{"compound": "wurtzite ZnO", "space_group": "P63mc", "system": "N on O's site, charge 0, spin 1/2, about Cs symmetry, nucleus: Zn with 1 N at 1.96 Å and 3 O at 1.97 to 1.99 Å, 1.96 Å from the atom with the most spin", "method": "DD-PBE0 on HSE06 geometries", "remark": "its structure isn't quite that of the measured centre", "zinc-67 nuclear quadrupole coupling constant (NQCC) [MHz]": -8.40, "∫(ρ↑ − ρ↓) dV over the atom's Voronoi cell [electrons]": 0.023}